DFT results

Crystal; Space group; System; Method; Remark; Result
monoclinic HfO2; P21/c; Ba_{Hf}–Ba_{Hf} center; PBE0; "Ba_Hf–Ba_Hf(-2) has rearranged away from the named sites; the host may rearrange around Ba_Hf(0)"; binding energy of the complex for (Ba_{Hf}-Ba_{Hf}) (q = -2) formed from Ba_{Hf} (q = -2) + Ba_{Hf} (q = 0) (energy cost of separating the pair) 1.36 eV
ordered Hf0.5Zr0.5O2; Pc; V_{O}–N_{O} center, ordered arrangement of the alloy atoms; HSE06; "the host may rearrange around N_O–v_O(+7); N_O–v_O(+7) may not be converged; the host may rearrange around N_O(+7); N_O(+7) may not be converged; a level of N_O–v_O may be missing"; binding energy of the complex for Fermi level at the host's own trapped hole's level (energy cost of separating the pair) -0.77 eV
monoclinic ZrO2; -; Y_{Zr}–Mg_{Zr} center; HSE06; "the host may rearrange around Mg_Zr–Y_Zr(+2); the host may rearrange around Mg_Zr(+1); the host may rearrange around Y_Zr(+1)"; binding energy of the complex for (Mg_{Zr}-Y_{Zr}) (q = +2) formed from Mg_{Zr} (q = +1) + Y_{Zr} (q = +1) (energy cost of separating the pair) 0.80 eV